DFT results

Crystal & Space group & System & Theory & Remark & γ$_{eng}$ at τ$_{peak}$ [%] \\
\hline
hexagonal SiC & P6$_3$mc & wurtzite, (10$\bar{1}$0)[$\bar{1}$2$\bar{1}$0] shear, all other stress components relaxed & RPBE & not checked against measurements & 28 \\
tetragonal NbAl$_3$ & I4/mmm & D0₂₂, ideal shear in the (001)[110] system, relaxed (other stresses zero) & r²SCAN & not checked against measurements; in r2SCAN an instability sets in before the peak & 24.5 \\
hexagonal Be & P6$_3$/mmc & pure shear stress on the (0001) plane in the [2$\bar{1}$$\bar{1}$0] direction & r²SCAN & not checked against measurements & 17.5 \\
hexagonal Ru & P6$_3$/mmc & pure shear stress on the (11$\bar{2}$0) plane in the [0001] direction & RPBE & not checked against measurements; in r2SCAN an instability sets in before the peak & 17.5 \\
BN & P63mc & wurtzite structure, in shear on (10-10) along [-12-10], other stresses relaxed & RPBE & not checked against measurements & 22.8 \\
hexagonal Ti$_2$AlN & P6$_3$/mmc & MAX phase, shear on the (0001) plane in the [2$\bar{1}$$\bar{1}$0] direction, all other stress components relaxed & RPBE & not checked against measurements & 15.2 \\
cubic AlAs & F$\bar{4}$3m & pure shear stress on the (001) plane in the [100] direction & RPBE & not checked against measurements & 31.5 \\
ZrO2 & Pca21 & polar orthorhombic structure, axes b < c < a, in shear on (001) along [010], other stresses relaxed & PBEsol & not checked against measurements & 9.6 \\
rhombohedral PtCoO$_2$ & R$\bar{3}$m & delafossite structure, in shear on (0001) along [0-110], other stresses relaxed & r²SCAN & not checked against measurements; run without spin, though a magnetic state lies lower at the highest stress & 35 \\
hexagonal Zr & P6$_3$/mmc & pure shear stress on the (0001) plane in the [1$\bar{1}$00] direction & RPBE & not checked against measurements & 15.8 \\
orthorhombic PtSi & Pnma & MnP-type, b < a < c, (101)[010] shear, all other stress components relaxed & RPBE & not checked against measurements; in r2SCAN the structure is unstable, or nearly so, even before it's strained; earlier instabilities weren't tested & 15.8 \\
hexagonal HfB$_2$ & P6/mmm & AlB$_2$ structure, sheared on the (0001) plane in the [1$\bar{1}$00] direction, all other stresses zero & PBEsol & not checked against measurements; in r2SCAN an instability sets in before the peak & 28 \\
IrO2 & P42/mnm & rutile-type structure, in shear on (010) along [001], other stresses relaxed & RPBE & not checked against measurements; another distortion may set in much earlier & 38.5 \\
Co & P63/mmc & in shear on (11-22) along [-1-123], other stresses relaxed & PBEsol & not checked against measurements; the functionals may not fail in the same way & 14 \\
cubic AlP & F$\bar{4}$3m & pure shear stress on the (111) plane in the [1$\bar{1}$0] direction & r²SCAN & not checked against measurements & 35 \\
cubic InSb & F$\bar{4}$3m & pure shear stress on the (111) plane in the [11$\bar{2}$] direction & RPBE & not checked against measurements & 31.5 \\
tetragonal TaAl$_3$ & I4/mmm & D0₂₂, ideal shear in the (110)[1$\bar{1}$1] system, relaxed (other stresses zero) & PBEsol & not checked against measurements; in r2SCAN an instability sets in before the peak & 21 \\
trigonal ZrS$_2$ & P$\bar{3}$m1 & 1T, (0001)[1$\bar{1}$00] shear, other stresses relaxed & r2SCAN+rVV10 & not checked against measurements; the indices depend on the axes' setting, which may be turned 180° about c from the usual one & 8.8 \\
hexagonal BeO & P6$_3$mc & wurtzite, (0001)[1$\bar{1}$00] shear, all other stress components relaxed & PBEsol & not checked against measurements & 29.8 \\